DFT results

compound & case & functional & remark & result \\
\hline
third transition state in the aqueous cleavage of the Si-H bond of SiH(NH2)2-H (a cluster model of hydrogen-rich nitride or polysilazane) by HF & 3 further explicit waters, etchant at 1 mol/L, associative path; at this point: Si-H breaks and H transfer & ωB97M-V/SMD//B3LYP-D4 & - & Si-H Wiberg bond order (bond to the leaving group) 0.17; intrinsic atomic orbital charge on the central Si 1.59 e; intrinsic atomic orbital charge on the leaving H -0.59 e \\
a free-standing (111) film of 6 cation layers cut from polar orthorhombic (Pca21) HfO2 & polar axis c, 1×2 cell, with 2 × (OH⁻ added on the positive face and H⁺ added on the negative face), doped with 2 Al for Hf and 1 O vacancy per 90 Å² cell, dopants in the outermost cation layer at the polarization's positive face & r2SCAN+rVV10 & this method missed its lab check; includes a lasting rearrangement of the host & segregation energy from the film's middle (negative if favorable) -1.350 eV per Al \\